Compound, System, Theory, Remark, Result
clean TiN(100) surface, "recoil ejection of N from the surface, kick 25° from the outward normal at a random open azimuth to the N atom, which has 5 N-Ti bonds to the surface and is outermost, 0.71 nm² cell at 0 K", PBEsol on r²SCAN geometries, not checked against measurements, "unrelaxed binding energy of N (cost of removal as a neutral atom, all atoms fixed) 8.94 eV"
bare anatase TiO2(101), "ordered monolayer of the thiol C4H10S (R-SH → RS* + H*, R = butyl, H* on a surface anion), 5.17 molecules per nm², 2 per cell", rev-vdW-DF2, "protons moved, so the layer isn't quite the equation's product", number of tail bonds in the gauche conformation 0 per cell; average number of bonds anchoring the adsorbate to the surface 1 per molecule; mean bonding distance between sulfur in the molecule and titanium in the surface 2.60 Å
"amorphous mixed oxide of indium, gallium and zinc in the atomic proportions 3:1:1", "In atom (bonded to 5 O and 1 H; to 6 O without the defect; 2.32 Å from the defect) at an O vacancy holding one H (charge -1; as H on metal; the missing O was bonded to 3 In and 1 Ga; nearest metals Ga at 1.7 Å, In at 2.4 Å, In at 2.6 Å, In at 2.9 Å and In at 3.4 Å)", r²SCAN, "not checked against measurements; a learned potential made the glass; it may ionize in a larger cell; metals trap two of the electrons, and in HSE06 such forms are almost never as stable as charge +1; includes a lasting rearrangement of the glass; without the cell's charged background, about 0.2 eV higher per unit of positive charge; with the core hole its sign may differ", "initial-state chemical shift of the In 1s binding energy from its mean in the defect-free film -0.61 eV; In 1s BE shift (initial state only, same atom, defective minus pristine) -0.33 eV"
"amorphous mixed oxide of indium, gallium and zinc in the atomic proportions 3:2:1", "In atom (bonded to 5 O at 2.09 to 2.35 Å), defect-free, quenched sample 2", HSE06 on r²SCAN geometries, "such values missed their lab check, which had only other elements; a learned potential made the glass", C_Q (e²qQ/h) of ¹¹⁵In 86 MHz
gaseous tetrakis(ethylmethylamido)titanium (Ti(NEtMe)4), "C atom (bonded to 3 H and N; one of 4 alike), isolated molecule", r²SCAN ΔSCF on r²SCAN+rVV10 geometries, -, "C 1s ionization potential (IP, relative to vacuum, aligned to one experimental line) 290.64 eV; C 1s core-level shift with respect to C bound to 4 H atoms in gaseous CH4 -0.20 eV; ΔBE_initial(C 1s) vs. C bonded to 4 H in CH4(g) 0.87 eV; final-state relaxation contribution to the C 1s chemical shift from carbon bonded to 4 hydrogen atoms in the free CH4 molecule -1.07 eV"
m-HfO2, "carbon replacing oxygen paired with zirconium replacing hafnium, charge -2, on the O site with 4 Hf at 2.14 to 2.25 Å, atom: C with 1 Zr at 2.10 Å, 3 Hf at 2.10 to 2.16 Å and 3 O at 2.64 to 2.73 Å, part of the defect", HSE06 ΔSCF on r²SCAN geometries, such values missed their lab check, C 1s binding energy minus that of interstitial carbon in charge state +4 -12.48 eV
elementary step CHNH2* + * → CNH2* + H* on RuAl(100) with Al termination, -, rev-vdW-DF2, this method missed its lab check, energy barrier for the surface reaction from the adsorbed initial state 1.05 eV
the gas-phase dissociative electron attachment e⁻ + MeC≡CMe → CH3CC + CH3⁻, parent molecule: 2-butyne, B2GP-PLYP-D3(BJ)//ωB97X-D3(BJ), not checked against measurements, thermochemical reaction threshold ΔE(0 K) 5.48 eV
amorphous InGaZnO4 of low density (5.24 g/cm³), "O atom (bonded to 2 In and 1 Zn; 3.45 Å from the defect) at an O vacancy holding one H (charge -1; as H on metal; the missing O was bonded to 1 In, 1 Ga and 1 Zn; nearest metals In at 1.5 Å, Ga at 1.7 Å, Zn at 1.9 Å, Zn at 3.4 Å and Zn at 3.4 Å)", HSE06 on r²SCAN geometries, "such values missed their lab check; a learned potential made the glass; metals trap two of the electrons, and in HSE06 such forms are almost never as stable as charge +1; the sign means little, as η is near 1", ¹⁷O quadrupolar coupling constant C_Q 5.52 MHz
interfacial Ni in the Cu(111)/bcc-Ta(110) coincidence-lattice supercell, "substituting on the most compressed Cu site, one solute atom per 0.78 nm², matched at 14:10 surface cells, rotated by 10.2°, Ta strained by 3.1% and -2.7%", r²SCAN, "not checked against measurements; an idealized interface, with no sites tried inside the Ta", "solute binding energy relative to a substitutional site in bulk Cu, negative if bound 0.01 eV"
"monoclinic (P21/c) ZrO2 with Ce on 6.25% of the cation sites, with the dopants filling adjacent cation planes in turn, normal to the polar phase's c axis", "stress-free, Zr30Ce2O64 cell", r²SCAN+rVV10, -, "εr^S (static, mean) 20.7; lowest principal low-frequency permittivity at constant strain, electronic plus ionic 17.0; intermediate principal static dielectric constant at constant strain 21.7; maximum principal value of the clamped static dielectric tensor (constant strain) 23.3"
adsorbate-free Ir(111), "N atom (bonded to 2 C and Si, and to Ir of the surface) of intact adsorbed SiMe3(NMe2), coverage 0.98 per nm²", r²SCAN ΔSCF on r²SCAN+rVV10 geometries, "its lab check passed, but had no case like this", Fermi-referenced N 1s XPS binding energy calibrated to a single measured peak 399.08 eV
substitutional P on Si sites at the (011) twin boundary of C54-TiSi2, "one solute atom per 1.13 nm², with a the shortest axis and c the longest", RPBE, not checked against measurements, "segregation energy at the most stable site, relative to a substitutional site in bulk TiSi2 (negative = favorable segregation) 0.03 eV"
gas-phase reaction MoCpH(CO)3 + NH3 → MoH(NH2)(CO)3 + CpH, -, PBE0-D3(BJ), not checked against measurements, ΔH_rxn at 298 K 223.6 kJ mol⁻¹; molar reaction entropy Δ_rS_m at 298 K and 1 bar 34 J/(mol K)
W on Ga's site with added H near the interface of amorphous HfO2 on amorphous InGa3Zn2O8, 5.8 Å into the amorphous InGa3Zn2O8 from interface 1, r²SCAN, one site in one model; includes a wider rearrangement of the stack; not checked against measurements, "passivation reaction energy referenced to H2 molecules, with the Fermi level at mid-gap of amorphous InGa3Zn2O8 (negative = exothermic) -1.44 eV"
clean Si(001) 2×1, "reaction SiHCl(g) → SiHCl* (addition to dangling bonds; the Si atom bridges the two sites) at neighbouring atoms of two dimers in one row (bare Ge and bare Ge), 2.36 nm² cell", r²SCAN+rVV10, "a state with two lone dangling bonds may have a lower, spin-polarized form", smaller of the two new silicon–germanium bond lengths in the product structure 2.44 Å; d(Si–Ge) in the product (longer of the two new bonds) 2.44 Å
melt-quenched Ta3SiN2 interlayer about 10 Å thick between bcc W(110) electrodes, "the lowest in energy of 3 small samples, listed from the bottom up, close-packed rows parallel", LAK + Landauer transport, the same calculation in r2SCAN missed its lab check on sharp joins of pure metals; a learned potential made the glass, "specific resistance (resistance × area) 4.69 fΩ m²; ⟨R⟩, average electron reflection probability 76.7 %; specific Landauer conductance (per unit area) 0.1633 ×10¹⁵ S/m²"
a (001) superlattice of rutile TiO2 and SiO2, "1 and 1 cation planes in turn, stress-free, space group Cmmm", HSE06 on r²SCAN+rVV10 geometries, not checked against measurements, calculated energy band gap 2.70 eV
initially clean β-Si3N4(10-10) surface with 2 N replaced by 3 O at each of 1.5 sites per nm², "reaction 2 N(surface) + 3/2 O2(g) → 3 O(surface) + N2(g), 1.32 nm² cell", rev-vdW-DF2//r²SCAN+rVV10, "not checked against measurements; a rebuilt layer, which a real surface needn't reach", "avg. reaction energy, zero to current coverage -12.55 eV"
SiO2 on the (001) surface of Si0.75Ge0.25 constrained in plane to the silicon lattice, "Ge vacancy (charge 0; 0.5 Å into the Si0.75Ge0.25 from the interface; nearest its centre are O at 1.5 Å, Si at 2.2 Å and Ge at 2.4 Å) in a stack", PBEsol on HSE06 geometries, atoms' shifts narrowly missed their lab check; one small model of the interface; the alloy is an ordered stand-in; atoms move off their sites, "change in initial-state O 1s binding energy caused by the defect at one atom 3.0 Å from its centre 0.03 eV; change in initial-state Si 2p binding energy caused by the defect at one atom 3.2 Å from its centre 0.33 eV; change in initial-state Si 2p binding energy caused by the defect at one atom 3.4 Å from its centre 0.37 eV; defect-induced O 1s XPS binding energy shift in the initial-state approximation for the one atom of the lower-valued of 2 types located 3.5 Å from the center of the defect -0.06 eV; initial-state ΔBE(O 1s) due to the defect (single atom, higher ΔBE of 2 site types 3.5 Å from defect center) 0.00 eV; change in initial-state Si 2p binding energy caused by the defect at one atom 3.6 Å from its centre 0.46 eV"
intermediate in the aqueous cleavage of the In-P bond of In(OH)2(H2O)-PH2 (a cluster model of InP) by water, "1 further explicit water, in pure water, hydrolysis; at this point: with the bond whole and no new group other than water on the metal", ωB97M-V/SMD//B3LYP-D4, -, In-P Wiberg bond order (bond to the leaving group) 0.43; IAO-derived charge of the indium center 1.49 e; leaving-phosphorus IAO charge 0.19 e
"amorphous mixed oxide of indium, gallium and zinc in the atomic proportions 1:3:6", "O atom (bonded to 1 Ga and 2 Zn at 1.81 to 2.01 Å), defect-free, quenched sample 4", r²SCAN with semicore states, "such values missed their lab check; a learned potential made the glass; the sign means little, as η is near 1", ¹⁷O quadrupolar coupling constant C_Q -4.89 MHz
gaseous OsOCl2, name: dichlorooxoosmium, PBE0-D3(BJ)//ωB97X-D3(BJ), -, ΔE_elec(triplet − singlet) 0.24 eV
"thermal ALD of Mo on Mo(321) from Mo(CO)6, then H2", "doses: 10 Pa for 2 s then 100 Pa for 10 s, with 5 s purges", a mean-field microkinetic model on optB88-vdW//rev-vdW-DF2 (worse than guessing on published processes), "this model missed its lab check; every site acts as a step edge in the model; the model has no sink for the precursor's carbon, so any that stays limits growth; saturation is unsure, as dense layers rebuild the surface; unlimited, CVD-like growth from an endless supply of gas, with solid C favoured; the precursor alone deposits more if its residues can form a compound", net Mo GPC at 100 °C 0.23 atoms/nm²; net Mo GPC at 200 °C 67 atoms/nm²; net Mo GPC at 300 °C 220 atoms/nm²